Calculations on the transition state of the gas-phase ligand exchange Ti(CH3)Br3 + Al(CH3)3 → Ti(CH3)2Br2 + Al(CH3)2Br (singlet path, step 1 of 2) with ωB97X-D3(BJ) yield an Al–Br distance (bond formed in the reaction) of 2.64 Å and a MBO of the Al–Br bond that forms in the reaction of 0.30.